Crystal  System  Theory  Remark  Result
non-crystalline SiOₓ of composition x = 1.75 (Si40O70 cell)  reaction Si-O + HBr → Si-Br + H-O of one molecule with one Si-O bond, at one 1.63 Å bond picked for a low transition state, with the attacked Si bonded to 3 O and 1 Si, and the leaving O to 2 Si at an angle of 129° to the bond, at the transition state  r²SCAN+rVV10  the glass is a bond-switching model; the highest of 2 saddles  Si···O separation of the attacked centre and the leaving atom 2.00 angstrom; distance between the attacked Si and the Br of the molecule 2.34 angstrom; d(Br_molecule–H_transferred) 3.71 angstrom; O···H distance (leaving atom to transferred atom) 0.99 angstrom
BPSG with an atomic ratio B:P:Si = 3:2:14 (modeled as Si28B6P4O75)  reaction Si-O + HBr → Si-Br + H-O of one molecule with one Si-O bond, at one 1.6 Å bond picked for a low product, with the attacked Si bonded to 4 O, and the leaving O to 1 B and 1 Si at an angle of 140° to the bond, with the molecule beside it, before it reacts  r²SCAN+rVV10  the glass is a bond-switching model  Si···O separation of the attacked centre and the leaving atom 1.60 angstrom; distance between the attacked Si and the Br of the molecule 4.33 angstrom; d(Br_molecule–H_transferred) 1.42 angstrom; O···H distance (leaving atom to transferred atom) 2.86 angstrom
low-density amorphous SiO2 network  reaction Si-O + HCl → Si-Cl + H-O of one molecule with one Si-O bond, in the product structure for one 1.62 Å bond of the attacked SiO4 unit, selected for low transition-state energy, the leaving O bridging 2 Si at an angle of 123°  r²SCAN+rVV10  the glass is a bond-switching model; the attacked bond doesn't fully break  Si···O separation of the attacked centre and the leaving atom 1.85 angstrom; distance between the attacked Si and the Cl of the molecule 2.18 angstrom; d(Cl_molecule–H_transferred) 2.20 angstrom; O···H distance (leaving atom to transferred atom) 0.98 angstrom
Si32C16O48H32 model of organosilicate glass (SiCOH) in which one bridge in four is CH2  reaction Si-O + H2S → Si-SH + H-O of one molecule with one Si-O bond, reaction product for one scissile bond of 1.64 Å, chosen for a low-energy TS, Si under attack linked to 3 O and 1 C, leaving-group O linked to 2 Si at 135° to that bond  r²SCAN+rVV10  the glass is a bond-switching model  Si···O separation of the attacked centre and the leaving atom 3.91 angstrom; distance between the attacked Si and the S of the molecule 2.16 angstrom; d(S_molecule–H_transferred) 2.21 angstrom; O···H distance (leaving atom to transferred atom) 0.97 angstrom